Simulation summary

1. ZrSrO3(100) slab (space group Pnma), 11.8 Å film: GGA-PBEsol ionization potential 5.8 eV
2. ordered PbSe0.2Te0.8(11-20) slab (space group R-3m), 9.0 Å film: r2SCAN+rVV10 ionization potential 4.9 eV
3. ordered Zr0.5Ti0.5O2(100) slab (space group I-4m2), 7.8 Å film: HSE03 ionization potential 7.6 eV
4. ordered SnS1.75Se0.25 (space group Cm), freestanding sheet, 2 layers: PBE+D3 (remark: doubtful) ionization potential 6.6 eV
5. hawleyite (CdS), (110)-oriented surface, 4.2 Å film: HSE06@PBE ionization potential 6.7 eV [measured: CdS (phase not stated): ionisation energy 6.7 eV (single crystal, (110) face, 1x1 surface)]
6. rock-salt SnTe(001) slab (space group Fm-3m), 9.4 Å film: SCAN ionization potential 4.0 eV
7. TlBS3(010) slab (space group P2_1/c), 5.9 Å film: DFT-LDA ionization potential 4.9 eV
8. Sb4S3Te3, sheet: optB88-vdW ionization potential 5.6 eV